First-principles data

r2SCAN+rVV10 with HSE06 band edges gives Bi₃Se₄(0001) deposited on hexagonal MoTe₂(0001) (remark: this method failed a lab check: a barrier's change between two metals on one substrate) an Ec − EF at the interface of 0.520 eV and an EF − Ev at the interface of 0.689 eV.
r2SCAN+rVV10 predicts that SrSn(010)/ZrMo₂O₈(001) (remark: this method failed a lab check: work of separation) has a work of separation W_sep of 1.38 J/m².
r2SCAN+rVV10 predicts that YB₆(110)/PbTe(110) has a shortest interatomic distance across the interface of 2.32 angstrom and an interface dipole potential of 1.51 eV.
r2SCAN+rVV10 predicts that CuAlTe₂(110)/MgS(100) has a work of separation W_sep of 0.251 J/m², a shortest interatomic distance across the interface of 2.39 angstrom and an interface dipole potential of 1.29 eV.
r2SCAN+rVV10 gives RuAl(100)/tetragonal GeO₂(100), coincidence cell 2 a shortest interatomic distance across the interface of 1.84 angstrom and an interface dipole potential of -2.93 eV.
a dielectric-dependent hybrid + SOC predicts that the PbHfO₃/SrZrO₃ heterojunction, pseudomorphic on PbHfO₃(001) (remark: this method failed a lab check: barrier for electrons) has a conduction band offset (SrZrO₃ relative to PbHfO₃) of 1.22 eV.
r2SCAN+rVV10 predicts that Mg₂Si(111)/trigonal La₂O₃(01-11), coincidence cell 2 has a work of separation W_sep of 0.963 J/m², a shortest interatomic distance across the interface of 1.99 angstrom and an interface dipole potential of 1.34 eV.
DFT (r2SCAN) predicts that tetragonal Nb₂C [P4₂/mnm, no. 136] has a net magnetic moment μ of 0.00 Bohr magnetons per atom.
r2SCAN+rVV10 with HSE06 band edges gives CaMg₂Sb₂(10-11) with a MoSe₂(0001) overlayer a valence band offset (MoSe₂ relative to CaMg₂Sb₂) of -1.17 eV and a conduction band offset (MoSe₂ relative to CaMg₂Sb₂) of -0.947 eV.
r2SCAN+rVV10 with HSE06 band edges gives Pna21 CdP2(100) on R-3m Sr3V2O8(01-12) a valence band offset (CdP₂ relative to Sr₃V₂O₈) of 3.10 eV and a conduction band offset (CdP₂ relative to Sr₃V₂O₈) of -0.0148 eV.
r2SCAN+rVV10 with HSE06 band edges predicts that cubic GeTe(100) with an AgBr(100) overlayer has a valence band offset (AgBr relative to GeTe) of -1.28 eV and a conduction band offset (AgBr relative to GeTe) of 0.384 eV.
r2SCAN+rVV10 gives Mo(111)/Nd₂O₂S(0001) a shortest interatomic distance across the interface of 2.01 angstrom and an interface dipole potential of 1.36 eV.